Compound  Case  Method  Remark  Energy relative to AbA BccB stacking [meV per unit cell]  Perpendicular distance between facing atomic planes of neighbouring layers [Å]
bilayer of GaSe-type Ga2SSe (S-Ga-Ga-Se from the bottom) on H-MoTe2 in AbA AbbA stacking  site order bottom to top, uppercase = anion, coherently strained layers  rev-vdW-DF2  not checked against measurements; sensitive to the choice of valence shells  77.85  3.941